{"formula": "amorphous SiO2 with a surface OH concentration of 4.1 × 10¹⁴ cm⁻²", "case": "etch step (*O)3SiF + H2S(g) → (*O)2SiF(SH) + *OH (H2S breaking the Si-O back bond), at the Si atom initially bonded to one F (1.58 Å) and three O (1.60, 1.61, 1.63 Å), 1.63 Å bond cleaved, 1.45 nm² surface cell", "xc": "HSE06-D3(BJ)//r²SCAN+rVV10", "remark": "r2SCAN+rVV10 missed its lab check on barriers; one patch of a glass that a learned potential made; one site of one small amorphous model; the reference surface relaxed to a lower form; the surface is metastable, as it has a lower form", "energy barrier from the adsorbed reactants to the transition state [eV]": 1.97, "saddle-point energy relative to the separated-reactant asymptote [eV]": 1.50, "reverse barrier [eV]": 1.95, "overall reaction barrier, taken as the greatest climb from any state to one after it [eV]": 1.97}
{"formula": "amorphous InGaZnO4 with 6.9 OH per nm²", "case": "reaction O-GaEt2* + H2O → O-GaEt(OH)* + C2H6 (co-reactant's ligand exchange; following O-H* + GaEt3 → O-GaEt2* + C2H6; the grafted Ga is bonded to two O of the surface), 1.16 nm² cell", "xc": "HSE06-D3(BJ)//r²SCAN+rVV10", "remark": "r2SCAN+rVV10 missed its lab check on barriers; a lower path may exist; one patch of a glass that a learned potential made; other bonds change too", "activation barrier from the adsorbed state [eV]": 1.35}
{"formula": "otherwise H-passivated Si(001)-2×1 surface", "case": "reaction SiHCl* → Si* + HCl(g) (elimination from an adsorbed fragment; the group's Cl leaves with one of its own H atoms) bridging neighbouring atoms of two dimers in one row (Si and Si), 2.36 nm² supercell", "xc": "HSE06-D3(BJ)//r²SCAN+rVV10", "remark": "not checked against measurements; the reference surface relaxed to a lower form", "ΔE‡ [eV]": 2.58, "energy barrier of the reverse surface reaction, from adsorbed products [eV]": 0.60}
{"formula": "bare TiN(100)", "case": "reaction InCp → C5H4In* + H* (by C-H scission, with the H going to the surface's N; InCp = (cyclopentadienyl)indium), 1.16 nm² cell", "xc": "rev-vdW-DF2//r²SCAN+rVV10", "remark": "r2SCAN+rVV10 missed its lab check on barriers; its electronic state is in doubt", "Ea from the adsorbed state [eV]": 1.21, "ΔE‡ relative to the separated reactants [eV]": 0.55}
{"formula": "bare Mo(110) slab", "case": "reaction MoO2Cl2 → MoO2Cl2* (between the inhibitors) at a full inhibitor layer of trimethoxy(propyl)silane (bound by Si(nPr)(OMe)3 → SiC5H13O2* + CH2O* + ½ H2; 2.0 per nm²), surface cell area 1.54 nm²", "xc": "rev-vdW-DF2//r²SCAN+rVV10", "remark": "not checked against measurements; the adsorbed precursor is ionized, so this holds only at about one per cell; the top may be a constrained point on the way into the layer", "Ea from the adsorbed state [eV]": 0.19}
{"formula": "amorphous HfO2 with 6.7×10¹⁴ OH/cm²", "case": "reaction O-H* + HfCpCl3 → O-Hf(C5H5)Cl2* + HCl (HfCpCl3 = trichloro(cyclopentadienyl)hafnium), surface cell area 1.19 nm²", "xc": "r²SCAN+rVV10", "remark": "this method missed its lab check on barriers; from a constrained structure, not a true saddle; one patch of a glass that a learned potential made", "Ea from the adsorbed state [eV]": 1.20, "ΔE‡ relative to the separated reactants [eV]": -1.21}
{"formula": "hydrogen-terminated Si(001)-2×1 surface, in-plane strain +3.0% (positive = tensile)", "case": "reaction Ge (second layer) + Si (top layer) → Ge (top layer) + Si (second layer) (direct exchange between the top two layers; the two bonded atoms swap places directly, with no adatom or vacancy to help), 2.51 nm² supercell", "xc": "RPBE//r²SCAN+rVV10", "remark": "not checked against measurements", "ΔE‡ [eV]": 3.34, "reverse barrier [eV]": 3.23}
{"formula": "H-free amorphous silicon oxycarbide with 9 at.% C (Si42C10O64 model)", "case": "reaction Si-C + HF → Si-F + H-C of one molecule with one Si-C bond, at the bond with the lowest TS energy found", "xc": "r²SCAN+rVV10", "remark": "barely checked against measurements; the glass is a bond-switching model; probably about 0.2 eV too low, to judge by coupled cluster on molecules", "barrier to reaction from the molecule's energetically most favourable state beside the bond [eV]": 1.29}
{"formula": "Ru(0001) with a terrace F density of 1.0 per nm²", "case": "etch step *RuF3 + *F → RuF4(g) (the Ru is an adatom, and takes F from the terrace), 1.01 nm² supercell", "xc": "r²SCAN+rVV10", "remark": "not checked against measurements; a higher saddle may lie on the way; a structure isn't fully relaxed", "kinetic barrier [eV]": 0.63, "transition-state energy relative to the adsorbed products [eV]": 0.13}
{"formula": "bare Ge(100), with buckled dimers (p(2×2))", "case": "reaction MoO2Cl* → MoO2* + Cl* (further dissociation; following MoO2Cl2 → MoO2Cl* + Cl*; the grafted Mo is bonded to three Ge of the surface), 1.28 nm² cell", "xc": "RPBE//r²SCAN+rVV10", "remark": "not checked against measurements; a lower path may exist", "ΔE‡ [eV]": 1.51, "reverse barrier [eV]": 0.73}
{"formula": "β-Si3N4(0001) with Si-H and NH surface densities of 6.0 and 6.0 nm⁻²", "case": "reaction Si-H* + HfCl4 → Si-HfCl3* + HCl, surface cell area 1.50 nm²", "xc": "HSE06-D3(BJ)//r²SCAN+rVV10", "remark": "r2SCAN+rVV10 missed its lab check on barriers", "Ea from the adsorbed state [eV]": 2.19, "ΔE‡ relative to the separated reactants [eV]": 1.30}
{"formula": "amorphous Al2O3 with 7.2×10¹⁴ OH/cm²", "case": "reaction [C6H6N]* + Mo(PhEt)2 → [C6H6N]Mo(PhEt)* + PhEt (Mo(PhEt)2 = bis(ethylbenzene)molybdenum) at a full inhibitor layer of aniline (bound by aniline + OH* → C6H6N* + H2O; 4.5 per nm²), surface cell area 1.11 nm²", "xc": "HSE06-D3(BJ)//r²SCAN+rVV10", "remark": "not checked against measurements; crowded by its periodic images; from a constrained structure, not a true saddle; one patch of a glass that a learned potential made; the slab has a lower form", "Ea from the adsorbed state [eV]": 4.53}
{"formula": "YF3(010) slab", "case": "ligand transfer F* + Al(CH3)3 → CH3* + AlF(CH3)2, which hands CH3 to a top Y atom (originally bonded to 8 F), 1.66 nm² supercell", "xc": "ωB97M-V//r²SCAN+rVV10", "remark": "r2SCAN+rVV10 missed its lab check on barriers; a higher saddle may lie on the way; a lower path may exist; the saddle may be that of another motion", "intrinsic activation energy (relative to the adsorbed reactant) [eV]": 1.18, "saddle-point energy relative to the separated reactants [eV]": -0.02, "transition-state energy relative to the adsorbed products [eV]": 1.05, "overall activation barrier including product desorption (maximum energy increase from any state to a subsequent one) [eV]": 2.00}
{"formula": "clean wurtzite ZnO(10-10) surface", "case": "ligand transfer O* + SF4 → O-SF3* + F*, which hands F to a top Zn atom (originally bonded to 3 O), 1.34 nm² supercell", "xc": "rev-vdW-DF2//r²SCAN+rVV10", "remark": "not checked against measurements", "intrinsic activation energy (relative to the adsorbed reactant) [eV]": 0.08, "saddle-point energy relative to the separated reactants [eV]": -1.19, "reverse barrier [eV]": 0.01, "overall activation barrier (maximum energy increase from any state to a subsequent one) [eV]": 0.08}
{"formula": "α-AlF3(01-12) with one added AlF3 unit", "case": "ligand transfer F* + SiCl2(CH3)2 → Cl* + SiFCl(CH3)2, which hands Cl to the added Al atom (originally bonded to 5 F), 1.92 nm² cell", "xc": "HSE06-D3(BJ)//r²SCAN+rVV10", "remark": "r2SCAN+rVV10 missed its lab check on barriers; the barrier may be largely the molecule's release from another site", "intrinsic activation energy (relative to the adsorbed reactant) [eV]": 1.66, "saddle-point energy relative to the separated reactants [eV]": 0.75, "transition-state energy relative to the adsorbed products [eV]": 2.23, "overall activation barrier including product desorption (maximum energy increase from any state to a subsequent one) [eV]": 1.66}
{"formula": "bare Pt(111) slab", "case": "reaction HfCpCl3 → Hf(C5H5)Cl2* + Cl* (HfCpCl3 = trichloro(cyclopentadienyl)hafnium), surface cell area 1.07 nm²", "xc": "rev-vdW-DF2//r²SCAN+rVV10", "remark": "r2SCAN+rVV10 missed its lab check on barriers; its electronic state is in doubt", "Ea from the adsorbed state [eV]": 0.22, "ΔE‡ relative to the separated reactants [eV]": -1.26}